DFT results

compound; symmetry; functional; remark; E_mix (ref. SnGe₄Se₃Te₂ and SnGe₄S₃Te₂, both I4mm) [meV per atom]
Sn2Ge8Se3S3Te4; Amm2; DFT-PBEsol; doubtful: the cell and its end members may not have kept one structure; 3.114